DFT-LDA run on CTe2 [Pbcn] (remark: without LO-TO splitting) finished: top zone-centre optical mode = 1098 cm-1
DFT-LDA run on Ba2PtHgN [P4/mmm] (remark: without LO-TO splitting) finished: top zone-centre optical mode = 823 cm-1
MACE-MPA-0 (machine-learned potential) run on InAl2C [P6_3/mmc] (remark: without LO-TO splitting) finished: top zone-centre optical mode = 454 cm-1
PET-OMat-S (machine-learned potential) run on Zr3TaGe2 [P-3m1] (remark: without LO-TO splitting) finished: top zone-centre optical mode = 237 cm-1
GGA-PBEsol run on Ir7Zn [Fm-3m] (remark: without LO-TO splitting) finished: top zone-centre optical mode = 217 cm-1
PET-OMat-S (machine-learned potential) run on Li2FeGeSe4 [Pmn2_1] (remark: without LO-TO splitting) finished: top zone-centre optical mode = 335 cm-1
SevenNet-0 (machine-learned potential) run on Ba2SrY3Ag3Ga3 [Imm2] (remark: without LO-TO splitting) finished: top zone-centre optical mode = 131 cm-1
GGA-PBEsol run on CrAl12 [Im-3] (remark: without LO-TO splitting) finished: top zone-centre optical mode = 368 cm-1
GGA-PBEsol run on InPS3Se [P1] (remark: without LO-TO splitting) finished: top zone-centre optical mode = 535 cm-1
HSE run on Re3Ge [Pm-3n] (remark: without LO-TO splitting) finished: top zone-centre optical mode = 217 cm-1
PET-OMat-S (machine-learned potential) run on Y4Sb3Bi [Cmmm] (remark: without LO-TO splitting) finished: top zone-centre optical mode = 170 cm-1
GGA-PBEsol run on Ag7Au [C2/m] (remark: without LO-TO splitting) finished: top zone-centre optical mode = 176 cm-1